Calculated properties

We ran SevenNet-l3i5+D3(BJ) (machine-learned potential) on tetragonal In2SbAs (space group P-4m2, tetragonal) (-0.5% [110] uniaxial strain) and found that its strain energy Es is 0.079 meV per atom and its σ (uniaxial, tension positive) is -0.158 GPa. We ran HSE06+D3 on triclinic C9H11NS3 (space group P1, triclinic) and found that its theoretical VBM–CBM gap is 3.88 eV. When orthorhombic YbCl2 (space group Pnnm, orthorhombic) (keeping the YbBr2 lattice) is calculated with DFT-r2SCAN, the bulk modulus B0 is 16 GPa. We ran DFT (LDA) on hexagonal Co6TaSi4 (space group P-6m2, hexagonal) and found that its average DOS within approximately ±0.4 eV of the Fermi level is 0.740 states/eV per atom. When tetragonal Ti2Cr (space group I4/mmm, tetragonal) ((001) biaxial strain, ε = +1.5%) is calculated with DFT-HSE06, the average DOS within approximately ±0.2 eV of the Fermi level is 0.882 states/eV per atom and the average vF is 4.038 10⁵ m/s. When monoclinic CBr4 (under an applied pressure of 6 GPa) is calculated with PET-OMAD-S+D3(BJ) (machine-learned potential) (remark: without LO-TO splitting), the highest optical phonon frequency at Γ is 666 cm-1. When hexagonal AlPO4 (space group P6_222, hexagonal) is calculated with DFT-HSE06, the theoretical smallest direct gap is 7.477 eV. We ran DFT-r2SCAN on monoclinic Ni3AgSb2Bi (space group Cm, monoclinic) (-0.75% [001] uniaxial strain) and found that its average DOS within approximately ±0.2 eV of the Fermi level is 0.409 states/eV per atom, its strain energy Es is 0.324 meV per atom and its σ (uniaxial, tension positive) is -0.776 GPa. We ran SOGGA on MnGaAl3 (space group Imma) (spins alternating (110) planes) and found that its average DOS within approximately ±0.2 eV of the Fermi level is 0.551 states/eV per atom, its maximum atom-resolved spin moment is 0.000 μ_B and its energy relative to the FM-initialized state is 11.09 meV per Mn atom. When monoclinic In3Al2PSb4 (space group C2, monoclinic) ((001) biaxial strain, ε = +1.5%) is calculated with DFT-PBEsol, the hole effective mass mh* harmonically averaged over directions is 0.065 mₑ, the strain energy Es is 3.212 meV per atom and the average in-plane stress (tensile positive) is 1.285 GPa. When cubic RbReF6 (space group Fm-3m, cubic) is calculated with SCAN+rVV10, the cell volume per atom is 25.0 Å^3/atom. When orthorhombic Ti6Co5Cu (space group Immm, orthorhombic) is calculated with DFT-PBEsol, the theoretical VBM–CBM gap is 0.00 eV. When MnFe5Ni2 (space group P42/mmc) is calculated with PET-OMat-S (machine-learned potential), the formation enthalpy is 0.07 eV per atom. We ran DFT-PBEsol on monoclinic BeZn2Te2Se (space group Cm, monoclinic) and found that its isotropic shear modulus μ (Hill approximation) is 28.99 GPa, its VRH Young's modulus is 74.40 GPa, its Voigt-Reuss-Hill Poisson ratio ν_VRH is 0.283, its longitudinal sound velocity vl (polycrystalline) is 4.196 km s⁻¹ and its isotropic aggregate VS is 2.308 km s⁻¹. When orthorhombic Sr2Ni2Al (space group Immm, orthorhombic) is calculated with MACE-MPA-0 (machine-learned potential), the bulk modulus B0 is 32 GPa. We ran r2SCAN+D3(BJ) on trigonal GaGeS3 (space group P-31m, trigonal) and found that its bulk modulus B0 is 40 GPa. We ran DFT-r2SCAN on Ru2VO6 (space group P-421m) (remark: doubtful: the cells may differ in a second way, such as a distortion that only some of them made, so their differences needn't come from the stated change) and found that its energy difference ΔE with respect to the P42/mnm ordered configuration is -28.77 meV per atom. When tetragonal YFeIrSi2 (space group I-4m2, tetragonal) is calculated with MACE-MPA-0 (machine-learned potential), the lowest optical phonon frequency at Γ (imaginary shown as negative) is 126.2 cm-1. When monoclinic C24H28N2O4 (space group C2/c, monoclinic) (under an applied pressure of 2 GPa) is calculated with SCC-DFTB+LJ (tight binding), the effective mass of electrons is 3.54 mₑ. We ran DFT-PBEsol on orthorhombic K2TlBr3 (space group Immm, orthorhombic) and found that its unit cell dimension a is 4.636 angstrom, its unit-cell parameter b is 6.546 angstrom, its lattice parameter c is 13.94 angstrom, its D_calc is 4.102 g/cm^3 and its mean NN distance is 3.272 angstrom. We ran DFT-PBEsol on monoclinic BaSrCdLaTe4 (space group P2/m, monoclinic) and found that its cell volume per atom is 34.6 Å^3/atom. When HgZnSSe (space group P63mc) is calculated with WC, the formation enthalpy is -0.42 eV per atom. When RuF2Cl2 (space group Cmmm) is calculated with DFT-HSE06 (remark: not the ground state), the magnetic moment is 0.40 Bohr magnetons per atom. When CoMo2Ni3GeSi5 (space group P4mm) is calculated with MACE-MPA-0 (machine-learned potential), the lowest optical phonon frequency at Γ (imaginary shown as negative) is 67.32 cm-1.